Compound & Space group & Functional & net spin moment [Bohr magnetons per atom] \\
\hline
CeGdSi$_2$Br$_2$ & P3m1 & r²SCAN+rVV10 & 0.99 \\
Eu3BeO5 & Pnma & DFT (r2SCAN) & 2.11 \\
Y-Ga compound YGa & Cmcm & DFT (r2SCAN) & 0.13 \\
sodium manganese indium chloride (Na$_2$MnInCl$_6$) & R3 & r²SCAN+U+rVV10 & 0.40 \\
Tl₃GdBr₆ & No. 5 & r²SCAN+rVV10 & 0.70 \\
thallium molybdenum fluoride (TlMoF$_4$) & C2/c & r²SCAN+U & 0.00 \\
gadolinium titanium oxide (GdTi$_2$O$_5$) & Pbam & r²SCAN+U & 0.00 \\
Ba2NpF8 & C2/m & DFT (r2SCAN) & 0.27 \\